Calculated properties

DFT-LDA run on ordered Ge0.3Si0.7 (space group #8), +3% shear deformation between [001] and [010] finished: theoretical lowest direct bandgap = 0.787 eV
DFT-LDA run on ZrPbSi3Ge5 (space group #1) finished: ΔEf = 0.2 eV atom⁻¹
PET-OMat-S (machine-learned potential) run on HgCd3S3Se (space group P3m1) (remark: without LO-TO splitting) finished: highest Γ-point phonon frequency = 272 cm^-1
DFT (PBE) run on Ba2SI2 (space group #72), [010] axis strained uniaxially by -3% finished: ΔE vs. the undeformed cell = 3.530 meV per atom, uniaxial stress σ (positive in tension) = -0.818 GPa
rev-vdW-DF2 run on ordered Sn0.5Ge0.5Te2 (space group #36) finished: cell volume per atom = 31 Å3/atom
PBE+D3(BJ) run on NbMo3Se8 (space group #6) finished: theoretical density = 6.992 g/cm³, average nearest-neighbour interatomic distance = 2.548 angstrom, a-axis lattice constant = 6.010 angstrom, lattice constant b = 3.294 angstrom, lattice parameter c = 12.19 angstrom, ∠(a, c) of the conventional cell = 95.14 degrees
r2SCAN meta-GGA run on SrZrO3 (space group #74) (remark: doubtful: it includes the strain energy of another functional's geometry) finished: ΔEf = -3.6 eV atom⁻¹ [experimental value: SrZrO3 (Pnma): formation enthalpy = -1767.3 kJ/mol (298 K)]
DFT (PBE) run on ZrSiC2 (space group P3m1), +1% biaxial strain in the (0001) plane finished: ΔE vs. the undeformed cell = 2.381 meV per atom, mean in-plane stress (negative in compression) = 2.900 GPa
DFT-LDA run on InGa2Bi3 (space group P3m1), +2.25% biaxial strain in the (10-10) plane finished: theoretical bandgap energy = 0.0 eV
PET-OMAD-S+D3(BJ) (machine-learned potential) run on ordered AlSe0.5S0.5 (space group #187), (0001) plane strained biaxially by -3.6% finished: cell volume per atom = 21 Å3/atom
DFT (PBEsol) run on CoAlNi2 (space group #160) finished: near-Fermi-level density of states (DOS, window half-width ≈ 0.2 eV) = 1.231 states/eV per atom, mean magnitude of the group velocity on the Fermi surface = 2.142 10⁵ m/s, spin polarization near the Fermi level = -49.57 %, maximum site-projected spin moment = 1.342 μ_B
r2SCAN meta-GGA run on In2GaAs3 (space group #156) (remark: doubtful: so small a gap may close between the k-points) finished: theoretical bandgap energy = 0.1 eV
SevenNet-0 (machine-learned potential) run on Mg2Ni2Sn (space group #127) finished: bulk modulus B0 = 88 GPa
r²SCAN+D3(BJ) run on S (space group #154), (0001) plane strained biaxially by +0.75% finished: electron band mass = 0.67 m_e
PBE+U run on La3Cr5SiO14 (space group #143) finished: a-axis lattice constant = 8.115 angstrom, lattice parameter c = 5.351 angstrom
DFT (PBE) run on Re6IrPd (space group #187), fixed Mn6IrPd cell finished: average nearest-neighbour interatomic distance = 2.505 angstrom, average distance from the Re site to its 12 nearest neighbors = 2.553 angstrom
DFT (PBE) run on HfNbC2 (space group P4/mmm) (remark: without LO-TO splitting) finished: highest Γ-point phonon frequency = 619 cm^-1
PBE+D3(BJ) run on ordered Mg0.4Cd0.4Hg0.2S (space group #160) (remark: doubtful: it includes the strain energy of another functional's geometry) finished: ΔEf = -0.9 eV atom⁻¹
PET-MAD-S 1.6 (machine-learned potential) run on Ba2TiSi2O8 (space group P4bm), -2.25% biaxial strain in the (100) plane, other dimensions held finished: ΔE vs. the undeformed cell = 9.254 meV per atom, mean in-plane stress (negative in compression) = -4.726 GPa
LDA (VWN) run on NaNbO3 (space group #38) finished: theoretical bandgap energy = 2.0 eV [experimental value: NaNbO3 (Pbcm): band gap = 3.4 eV (photoconductivity)]
MACE-MPA-0 (machine-learned potential) run on SrMgMn2O5 (space group #47) (remark: not the ground state) finished: cell volume per atom = 13 Å3/atom
HSE03 run on SrMg2CdH8 (space group P-3m1) finished: theoretical lowest direct bandgap = 3.044 eV
r2SCAN meta-GGA run on In2GaAlP4 (space group R3m), at 1 GPa finished: a-axis lattice constant = 3.999 angstrom, lattice parameter c = 39.31 angstrom, theoretical density = 4.119 g/cm³, average nearest-neighbour interatomic distance = 2.413 angstrom, shortest Al–neighbor distance in the first coordination shell = 2.359 angstrom, largest Al–ligand distance in the first coordination shell = 2.415 angstrom
DFT (PBE) run on ordered Sn0.5Si0.5O2 (space group #113) finished: theoretical density = 5.722 g/cm³, average nearest-neighbour interatomic distance = 1.847 angstrom, a-axis lattice constant = 4.525 angstrom, lattice parameter c = 5.975 angstrom, average distance from the Si site to its 6 nearest neighbors = 1.840 angstrom